NaKCsH3 (space group P21/m)
functional: r2SCAN meta-GGA
formation energy per atom: -0.26 eV/atom

Ga4Pd3RhLa2 (space group P-4m2)
functional: r2SCAN meta-GGA
electric field gradient Vzz at La: 2.07 ×10²¹ V/m²
electric field gradient asymmetry η at the lanthanum nucleus: 0.27
La quadrupolar coupling magnitude: 10.3 MHz
highest zero-field quadrupole resonance frequency of the La nuclei: 2.20 MHz
electric field gradient Vzz at Rh: 2.32 ×10²¹ V/m²
electric field gradient asymmetry η at the rhodium nucleus: 0.00

CsCuF5 (space group Immm)
functional: r2SCAN meta-GGA
energy offset ΔE to the next same-spin valence band: 0.28 eV

Ba2TeCl2 (space group P-3m1)
functional: r2SCAN+rVV10
energy separation ΔE to the next valence band: 0.00 eV